First-principles data

(101)-oriented alpha-cristobalite SiO2 with 4.9 Q3 Si-OH surface sites per nm², band of the skeletal bend at C bonded to three C and Ru (the 3rd highest in wavenumber of 4 such; 2 modes per cell) at the reacting site after the step O-H* + Ru(EtCp)(dmpd) → O-Ru(dmpd)* + EtCpH (dmpd = 2,4-dimethylpentadienyl), supercell cross-section 1.6 nm²
functional: rev-vdW-DF2
remark: not checked against measurements; the product may have lower forms
out-of-plane IR intensity per cell: 11 km/mol